La6Ru2Au (space group C2/m), 197Au Mössbauer spectrum / r²SCAN / ΔE_Q(Au) 2.34 mm/s / EFG V_zz (Au) 21.4 ×10²¹ V/m² / asymmetry parameter η of the Au EFG tensor 0.43